Q: What does HSE06 hybrid DFT give for a F–N defect pair (F_O–N_O) in cubic Sc2O3 (No. 206) (most favourable atomic arrangement for each defect charge) (remark: the supercell may bias an open shell's anisotropy; not checked against measurements)?
A: The shift of the defect formation energy on -1.5% hydrostatic volume change, q = -1, Fermi level pinned at the valence band maximum is 116 meV, the shift of the defect formation energy on +1.5% hydrostatic volume change, q = -1, Fermi level pinned at the valence band maximum is -118 meV, the ΔE_f at -2% biaxial strain in the (001) plane, lowest-energy defect orientation, q = -1, E_F = E_VBM is 82 meV, the ΔE_f at +2% biaxial strain in the (001) plane, lowest-energy defect orientation, q = -1, E_F = E_VBM is -295 meV, the formation enthalpy change of the defect in charge state -1 with uniaxial loading along [110] to -1% strain, preferred orientation, Fermi energy at the valence-band edge is -7 meV and the formation enthalpy change of the defect in charge state -1 with uniaxial loading along [110] to +1% strain, preferred orientation, Fermi energy at the valence-band edge is -68 meV.

Task: estimate the HSE06 hybrid DFT result for an Al–P defect pair (Al_Si–P_Si) in 3C-SiC (No. 216) (most favourable atomic arrangement for each defect charge) (remark: not checked against measurements).
Answer: ΔE_f (q = 0) at a hydrostatic volume change ΔV/V_0 = -1.5% 18 meV, ΔE_f (q = 0) at a hydrostatic volume change ΔV/V_0 = +1.5% -19 meV, change in defect formation energy at -2% biaxial strain in the (001) plane, most favorable orientation, charge state 0 19 meV, change in defect formation energy at +2% biaxial strain in the (001) plane, most favorable orientation, charge state 0 -55 meV, strain-induced shift in formation energy for the lowest-energy defect orientation, uniaxial stress along [110], -1% strain, q = 0 5 meV and strain-induced shift in formation energy for the lowest-energy defect orientation, uniaxial stress along [110], +1% strain, q = 0 -17 meV